| compound | space group | case | theory | remark | result |
|---|---|---|---|---|---|
| orthorhombic CoIr₅ | Amm2 | udud magnetic order | r²SCAN | doubtful | energy relative to the parallel start 34.12 meV per Co atom |
| trigonal Co₂F₆Pb | P-31m | - | SevenNet-l3i5 (machine-learned potential) | without LO-TO splitting | highest zone-center phonon 386 cm-1 |
| ZnCdTe2 | P-4m2 | +3% uniaxial strain along [110] | HSE06 | - | calculated band gap 1.68 eV |
| orthorhombic AlCdCl₅ | Immm | - | TM | - | formation energy -1.27 eV/atom |
| monoclinic ordered In₀.₂Al₀.₈As₀.₂P₀.₂Sb₀.₆ | Cm | - | HSE06 | - | calculated band gap 1.40 eV |
| LaNi2Ga | P63/mmc | - | r²SCAN | - | volume 18.2 Å³/atom |
| L10 iron palladium | P4/mmm | - | LDA | - | volume 12.8 Å³/atom |
| double perovskite Ba₂O₆SbY | - | - | GGA-PBEsol | doubtful | hole mass (harmonic mean over directions) 1.299 m_e |
| tetragonal CoPtY₂ | P4/mmm | - | GGA-PBEsol | without LO-TO splitting | highest zone-center phonon 218 cm-1 |
| V2MoPb | Ama2 | - | GGA-PBEsol | - | calculated band gap 0.00 eV |
| trigonal Pt₂Se₃Te₃Ti | P3m1 | - | rVV10 | without LO-TO splitting | highest zone-center phonon 255 cm-1 |
| Zn2Cd2SSe3 | P-421m | - | WC | - | onset of strong absorption (10 per μm) 2.479 eV; reflectance at 589 nm 24.61 %; refractive index at 589 nm 2.928; extinction coefficient at 589 nm 0.327; refractive index at 193 nm 1.956; extinction coefficient at 193 nm 1.708 |